Simulation summary

Task: estimate the r2SCAN on HSE06 geometries result for Ag on Zn's site next to In on Zn's site in wurtzite ZnO (P63mc) (charge +1, spin 1/2, about C1 symmetry).
Answer: N↑ − N↓ summed over all Ag atoms 0.37 electrons, N↑ − N↓ summed over all In atoms 0.00 electrons, N↑ − N↓ summed over all O atoms 0.58 electrons and N↑ − N↓ summed over all Zn atoms 0.05 electrons

Task: estimate the r2SCAN on HSE06 geometries result for the Ag_Al defect in corundum (aluminum(III) oxide) (spin-1 center in the 0 charge state, symmetry close to C3).
Answer: N↑ − N↓ summed over all Ag atoms 0.81 electrons, N↑ − N↓ summed over all Al atoms -0.01 electrons and N↑ − N↓ summed over all O atoms 1.20 electrons